Computed values

DFT-PBEsol gives Sc5 Si4 (space group Pnma) a G of 56 GPa and an elastic modulus (E) of 141 GPa. DFT (r2SCAN) predicts that NiAs-type AlP (space group P63/mmc) has a G of 56 GPa and an elastic modulus (E) of 145 GPa. r²SCAN+rVV10 predicts that Mg1 O1 Sc2 (space group P6₃/mmc) has a G of 45 GPa and an elastic modulus (E) of 115 GPa. DFT (r2SCAN) gives C3 Mo2 Ti2 (space group C2/m) a G of 157 GPa and an elastic modulus (E) of 385 GPa. DFT (r2SCAN) predicts that Ba24 Cr7 O48 W1 (space group Cm) has a G of 16 GPa and an elastic modulus (E) of 41 GPa. DFT (r2SCAN) predicts that Bi2 Pt3 Sn1 (space group Cmcm) has a G of 34 GPa and an elastic modulus (E) of 94 GPa. r²SCAN+rVV10 predicts that Al1 H1 Si1 Sr1 (space group P3m1) has a G of 46 GPa and an elastic modulus (E) of 108 GPa. DFT (r2SCAN) predicts that Ga5 Pt1 Tm1 (space group P4/mmm) has a G of 42 GPa and an elastic modulus (E) of 110 GPa. r²SCAN+rVV10 predicts that RbCd2Cl5 (space group Cmcm) has a G of 12 GPa and an elastic modulus (E) of 31 GPa. r²SCAN+rVV10 predicts that Ge1 K1 P1 (space group P6₃mc) has a G of 29 GPa and an elastic modulus (E) of 71 GPa. r²SCAN+U+rVV10 gives O8 Pd1 Sn3 (space group R-3m) a G of 60 GPa and an elastic modulus (E) of 148 GPa. DFT (r2SCAN) predicts that Pd3 Ti2 (space group Cmcm) has a G of 42 GPa and an elastic modulus (E) of 116 GPa. DFT (r2SCAN) predicts that Al9 Er1 Ni3 (space group R32) has a G of 87 GPa and an elastic modulus (E) of 208 GPa. r²SCAN+rVV10 predicts that Pt1 S2 Y4 (space group Cmcm) has a G of 45 GPa and an elastic modulus (E) of 116 GPa. DFT (r2SCAN) gives Be3 Se4 Zn1 (space group I-42m) a G of 48 GPa and an elastic modulus (E) of 119 GPa. DFT (r2SCAN) predicts that Fe5Ga3Ge2 (space group Cmcm) has a G of 69 GPa and an elastic modulus (E) of 174 GPa. DFT (LDA) gives Ru1 Ti3 (space group Immm) a G of 77 GPa and an elastic modulus (E) of 201 GPa. r²SCAN+rVV10 gives Ba1 Li1 Sb1 (space group P6₃/mmc) a G of 26 GPa and an elastic modulus (E) of 62 GPa. DFT (r2SCAN) gives Cd1 La1 Ni1 (space group Cmcm) a G of 20 GPa and an elastic modulus (E) of 54 GPa. r²SCAN+rVV10 predicts that Al31 Bi16 Mn1 P16 (space group C2) has a G of 34 GPa and an elastic modulus (E) of 86 GPa. DFT (LDA) gives Ge1 Hg1 Na1 (space group P2₁/c) a G of 17 GPa and an elastic modulus (E) of 43 GPa. DFT (r2SCAN) gives Ag1 Bi1 Cl4 (space group P2/c) a G of 8 GPa and an elastic modulus (E) of 21 GPa. r²SCAN+rVV10 predicts that Bi3 S6 Sb1 (space group Pmc2₁) has a G of 16 GPa and an elastic modulus (E) of 43 GPa. r²SCAN+rVV10 gives La2Mg2Sb3 (space group C2/m) a G of 27 GPa and an elastic modulus (E) of 70 GPa. r²SCAN+rVV10 predicts that Ba1 Ga1 Ge1 Pt4 (space group Cmmm) has a G of 58 GPa and an elastic modulus (E) of 156 GPa. DFT (r2SCAN) gives Zr8Ge7WO32 (space group I-4) a G of 63 GPa and an elastic modulus (E) of 174 GPa. DFT (r2SCAN) predicts that ordered Hf₀.₁₂₅Zr₀.₈₇₅ (space group Immm) has a G of 47 GPa and an elastic modulus (E) of 121 GPa. r²SCAN+U predicts that Co1 Mg3 O36 V16 (space group I4) has a G of 36 GPa and an elastic modulus (E) of 93 GPa. r²SCAN+rVV10 predicts that As1 Gd3 S2 (space group P-3m1) has a G of 57 GPa and an elastic modulus (E) of 142 GPa. DFT (r2SCAN) gives BaHf(BO3)2 (space group R-3) a G of 43 GPa and an elastic modulus (E) of 113 GPa. DFT (r2SCAN) predicts that Cu1 Nb5 (space group Cmmm) has a G of 47 GPa and an elastic modulus (E) of 129 GPa. DFT (r2SCAN) gives Al3 La1 O7 Sr1 (space group Cmm2) a G of 59 GPa and an elastic modulus (E) of 151 GPa.